Computed values

formula, case, functional, remark, minimum energy thermochemically required for the reaction at 0 K [eV]
the gas-phase dissociative ionization e⁻ + TeMe(OtBu) → Te(OtBu) + CH3⁺ + 2 e⁻, -, CCSD(T)//ωB97X-D3(BJ), not checked against measurements, 12.03
gas-phase dissociative electron attachment e⁻ + GaBr3(NCMe) → GaBr2(NCMe)⁻ (as loosely held pieces) + Br, NCMe: acetonitrile, CCSD(T)//ωB97X-D3(BJ), not checked against measurements, 0.68
polar dissociation of an isolated WCl5(NiPr2) molecule to WCl4(NiPr2)⁺ and Cl⁻ by electron impact, -, r²SCAN-D4//ωB97X-D3(BJ), not checked against measurements, 5.85
gas-phase ion-pair formation e⁻ + Pt(CO)3(PMe3) → Pt(CO)2(PMe3)⁻ + CO⁺ + e⁻, -, r²SCAN-D4//ωB97X-D3(BJ), not checked against measurements, 14.05
gas-phase ion-pair formation e⁻ + NbF5(SMe2) → NbF4(SMe2)⁺ + F⁻ + e⁻, -, r²SCAN-D4//ωB97X-D3(BJ), not checked against measurements, 9.09
gas-phase dissociative ionization e⁻ + SiMe3(SMe) → SiMe3 + SMe⁺ (rearranged) + 2 e⁻, -, r²SCAN-D4//ωB97X-D3(BJ), not checked against measurements, 11.63
gas-phase dissociative ionization e⁻ + ScCl2(NHtBu) → ScCl(NHtBu) + Cl⁺ + 2 e⁻, -, PBE0-D3(BJ)//ωB97X-D3(BJ), not checked against measurements, 18.26
the gas-phase dissociative ionization e⁻ + SiCl3(hfac) → SiCl3 + hfac⁺ (rearranged) + 2 e⁻, hfac: hexafluoroacetylacetonato, r²SCAN-D4//ωB97X-D3(BJ), not checked against measurements, 13.98
gas-phase dissociative ionization e⁻ + Co(CO)2(NO)(SMe2) → Co(CO)2(SMe2)⁺ + NO + 2 e⁻, -, PBE0-D3(BJ)//ωB97X-D3(BJ), not checked against measurements, 8.00
the gas-phase dissociative ionization e⁻ + Zr(OMe)4(PH3) → Zr(OMe)4 + PH3⁺ + 2 e⁻, -, ωB97M-V//ωB97X-D3(BJ), not checked against measurements, 9.92
the gas-phase ion-pair formation e⁻ + Cr(CO)5(NH3) → Cr(CO)5⁻ + NH3⁺ + e⁻, -, PBE0-D3(BJ)//ωB97X-D3(BJ), not checked against measurements, 9.03
gas-phase dissociative electron attachment e⁻ + SbCl2(OiPr) → SbCl(OiPr) + Cl⁻, -, ωB97M-V//ωB97X-D3(BJ), not checked against measurements, -0.03
gas-phase dissociative ionization e⁻ + SePh2 → SePh⁺ + Ph + 2 e⁻, -, PBE0-D3(BJ)//ωB97X-D3(BJ), not checked against measurements, 11.15
gas-phase dissociative electron attachment e⁻ + AsH(NEtMe)2 → AsH(NEtMe) + NEtMe⁻, -, B2GP-PLYP-D3(BJ)//ωB97X-D3(BJ), not checked against measurements, 1.71
gas-phase dissociative electron attachment e⁻ + ZnMe(NC4H8) → ZnMe + NC4H8⁻, ligand: pyrrolidino, CCSD(T)//ωB97X-D3(BJ), not checked against measurements, 2.57
gas-phase dissociative electron attachment e⁻ + Mg(NH2)(NHtBu) → Mg(NH2) + NHtBu⁻, -, CCSD(T)//ωB97X-D3(BJ), not checked against measurements, 2.61